## CrNbO4 in Imm2, No. 44
GGA-PBE results
net spin moment: 0.5 μ_B/atom

## cubic perovskite TlMnF3, uniaxial [001] strain of +1.5%
r²SCAN results
net spin moment: 0.0 μ_B/atom